Computed values

1. Ca2Al3Ga5 in No. 3: HSE06 (remark: doubtful: it includes the strain energy of another functional's geometry) energy relative to the C222 order 45.94 meV/atom
2. Zn3STe2 in C222, P2 order: r2SCAN energy relative to the C222 order 0.008 meV/atom